| Crystal | Space group | System | Theory | Remark | Result |
|---|---|---|---|---|---|
| C$_{13}$H$_9$NSe | P2$_1$2$_1$2$_1$ | external pressure of 4 GPa | HSE06+D3(BJ) | doubtful: the cell isn't fully relaxed | lowest optical phonon frequency at Γ (imaginary shown as negative) 33.07 cm-1 |
| Pt8Ni | I4/mmm | - | PET-OMat-S (machine-learned potential) | - | lowest optical phonon frequency at Γ (imaginary shown as negative) 82.06 cm-1 |
| Nb$_4$W$_2$PtCu | R$\bar{3}$m | - | SevenNet-0 (machine-learned potential) | - | lowest optical phonon frequency at Γ (imaginary shown as negative) 45.35 cm-1 |
| CuMo$_8$ | I4/mmm | - | EAM (force field) | - | lowest optical phonon frequency at Γ (imaginary shown as negative) 132.4 cm-1 |
| ordered Mg$_{0.5}$Hg$_{0.5}$S$_{0.75}$Se$_{0.25}$ | R3m | - | DFT-PBEsol | - | lowest optical phonon frequency at Γ (imaginary shown as negative) 23.05 cm-1; strong-absorption onset (α = 10 μm⁻¹) 2.154 eV; power reflection coefficient at 589 nm 23.59 %; n(589 nm) 2.811; extinction coefficient at 589 nm 0.438; n(193 nm) 2.283 |
| C$_{14}$N$_2$H$_6$SeS | P1 | external pressure of 3 GPa | r2SCAN+D3(BJ) | - | lowest optical phonon frequency at Γ (imaginary shown as negative) 62.25 cm-1 |
| C4H6N2Se2Ge | Pmmn | - | rVV10 | doubtful: it relaxed to a cell whose proportions differ from the given one's by over 8% | lowest optical phonon frequency at Γ (imaginary shown as negative) 28.73 cm-1 |
| BaAgGa$_2$ | Cmcm | - | DFT-PBEsol | - | lowest optical phonon frequency at Γ (imaginary shown as negative) 55.00 cm-1 |
| SrCaBeP2 | Cmc21 | - | PET-MAD-S 1.6 (machine-learned potential) | - | lowest optical phonon frequency at Γ (imaginary shown as negative) 93.43 cm-1 |
| ordered Cs$_{0.5}$K$_{0.5}$CaSb | P4mm | - | LDA+SOC | - | lowest optical phonon frequency at Γ (imaginary shown as negative) 48.21 cm-1 |
| alpha-ThSi2-type lanthanum disilicide | I4$_1$/amd | - | DFT-r2SCAN | - | lowest optical phonon frequency at Γ (imaginary shown as negative) 106.3 cm-1 |
| La$_3$Al$_2$In$_4$ | C2/m | - | DFT-PBEsol | - | lowest optical phonon frequency at Γ (imaginary shown as negative) 32.89 cm-1 |
| K7CuO4 | Imm2 | - | MACE-MPA-0 (machine-learned potential) | doubtful: it relaxed to a cell whose proportions differ from the given one's by over 8% | lowest optical phonon frequency at Γ (imaginary shown as negative) 17.61 cm-1 |
| Na2N2F | C2/m | - | PET-MAD-S 1.6 (machine-learned potential) | - | lowest optical phonon frequency at Γ (imaginary shown as negative) 165.9 cm-1 |
| Nb$_2$MnIr$_2$NiAl$_2$ | P$\bar{4}$m2 | - | DFT-PBEsol | - | lowest optical phonon frequency at Γ (imaginary shown as negative) 31.03 cm-1 |
| ordered In$_{0.5}$Al$_{0.5}$Se | P4/mmm | - | PET-OMat-S (machine-learned potential) | - | lowest optical phonon frequency at Γ (imaginary shown as negative) 27.35 cm-1 |